When SrCo2Al9 (P6/mmm, no. 191) is calculated with r2SCAN, the Drude plasma frequency calculated with r2SCAN is 3.33 eV, the 300 K resistivity of 8-nm-wide square nanowires calculated with the r²SCAN functional is 24.4 uOhm cm, the Ziman resistivity ρe-ph at T = 77 K (r²SCAN) is 1.34 uOhm cm, the r2SCAN phonon-limited TCR at 300 K is 0.40 % per K, the Drude momentum relaxation time at T = 300 K calculated with r²SCAN is 36.1 fs and the resistivity anisotropy ρ_max/ρ_min (r2SCAN) is 2.03.
We ran r2SCAN on BaZnInPb2 (I4mm, no. 107) and found that its Drude plasma frequency calculated with r2SCAN is 5.52 eV, its 300 K resistivity of 8-nm-wide square nanowires calculated with the r²SCAN functional is 27.4 uOhm cm, its Ziman resistivity ρe-ph at T = 77 K (r²SCAN) is 3.72 uOhm cm, its r2SCAN phonon-limited TCR at 300 K is 0.34 % per K, its Drude momentum relaxation time at T = 300 K calculated with r²SCAN is 9.8 fs and its resistivity anisotropy ρ_max/ρ_min is 7.99.
We ran r2SCAN on MgIr2Al (P4/mmm, no. 123) and found that its Drude plasma frequency calculated with r2SCAN is 7.23 eV, its 300 K resistivity of 8-nm-wide square nanowires calculated with the r²SCAN functional is 9.1 uOhm cm, its phonon contribution to the electrical resistivity at 77 K (Ziman formula) is 0.34 uOhm cm, its r2SCAN phonon-limited TCR at 300 K is 0.372 % per K, its Drude momentum relaxation time at T = 300 K calculated with r²SCAN is 43.6 fs and its resistivity anisotropy ρ_max/ρ_min (r2SCAN) is 1.09.
When B2 TiRu (Pm-3m) is calculated with r2SCAN, the Drude plasma frequency calculated with r2SCAN is 4.73 eV, the 300 K resistivity of 8-nm-wide square nanowires calculated with the r²SCAN functional is 25.7 uOhm cm, the Ziman resistivity ρe-ph at T = 77 K (r²SCAN) is 0.47 uOhm cm, the r2SCAN phonon-limited TCR at 300 K is 0.40 % per K, the Drude momentum relaxation time at T = 300 K calculated with r²SCAN is 42.0 fs and the resistivity anisotropy ρ_max/ρ_min (r2SCAN) is 1.
We ran r2SCAN on TiBH (R-3m, no. 166) and found that its Drude plasma frequency calculated with r2SCAN is 3.32 eV, its 300 K resistivity of 8-nm-wide square nanowires calculated with the r²SCAN functional is 33.6 uOhm cm, its phonon contribution to the electrical resistivity at 77 K (Ziman formula) is 0.74 uOhm cm, its r2SCAN phonon-limited TCR at 300 K is 0.48 % per K, its Drude momentum relaxation time at T = 300 K calculated with r²SCAN is 37.5 fs and its resistivity anisotropy ρ_max/ρ_min (r2SCAN) is 1.16.
When Pd5HgAs (P4/mmm, no. 123) is calculated with r2SCAN, the Drude plasma frequency calculated with r2SCAN is 5.06 eV, the 300 K resistivity of 8-nm-wide square nanowires calculated with the r²SCAN functional is 24.9 uOhm cm, the Ziman resistivity ρe-ph at T = 77 K (r²SCAN) is 1.74 uOhm cm, the r2SCAN phonon-limited TCR at 300 K is 0.35 % per K, the Drude momentum relaxation time at T = 300 K calculated with r²SCAN is 20.6 fs and the resistivity anisotropy ρ_max/ρ_min (r2SCAN) is 1.05.
We ran r2SCAN on LuNiOsSi2 (I-4m2, no. 119) and found that its Drude plasma frequency calculated with r2SCAN is 4.36 eV, its 300 K resistivity of 8-nm-wide square nanowires calculated with the r²SCAN functional is 25.1 uOhm cm, its Ziman resistivity ρe-ph at T = 77 K (r²SCAN) is 2.66 uOhm cm, its r2SCAN phonon-limited TCR at 300 K is 0.38 % per K, its Drude momentum relaxation time at T = 300 K calculated with r²SCAN is 14.6 fs and its resistivity anisotropy ρ_max/ρ_min (r2SCAN) is 1.75.
We ran r2SCAN on LaAg2Si2 (I4/mmm) and found that its Drude plasma frequency calculated with r2SCAN is 4.31 eV, its 300 K resistivity of 8-nm-wide square nanowires calculated with the r²SCAN functional is 35.2 uOhm cm, its Ziman resistivity ρe-ph at T = 77 K (r²SCAN) is 2.17 uOhm cm, its phonon-limited (1/ρ)(dρ/dT) at T = 300 K is 0.37 % per K, its Drude momentum relaxation time at T = 300 K calculated with r²SCAN is 17.9 fs and its resistivity anisotropy ρ_max/ρ_min (r2SCAN) is 1.05.